{"formula": "K2MgBr2I2", "sg": "I4/mmm, #139", "xc": "r2SCAN meta-GGA", "ΔHf [eV/atom]": -1.81}
{"formula": "ordered Zr0.5Ti0.5Nb2Mo3", "sg": "C2/m, #12", "xc": "r2SCAN meta-GGA", "mean Nb-site bond distance (CN = 14) [Å]": 2.975}
{"formula": "LiBiCl6", "sg": "P312, #149", "xc": "PET-MAD-S 1.6 (machine-learned potential)", "ΔHf [eV/atom]": -0.98}
{"formula": "La4Au3Li", "sg": "P4/mmm, #123", "xc": "vdW-DF3-opt1", "DOS near EF (about ±0.2 eV) [states/eV per atom]": 1.008}
{"formula": "Y2GeSe", "sg": "R-3m, #166", "xc": "HISS", "cell volume per atom [Å³ per atom]": 25.1}
{"formula": "RbNa5H6", "sg": "P-62m, #189", "xc": "DFT (PBEsol)", "mean electronic dielectric constant ε∞": 3.275, "mean long-wavelength refractive index": 1.810, "birefringence (ne − no)": 0.006}
{"formula": "SrMg2Cu", "sg": "R3m, #160", "xc": "WC", "remark": "doubtful: it includes the strain energy of another functional's geometry", "ΔHf [eV/atom]": 0.01}
{"formula": "ThCr2Si2-type SrCo2Si2", "xc": "WC", "remark": "doubtful: it includes the strain energy of another functional's geometry", "ΔHf [eV/atom]": -0.56}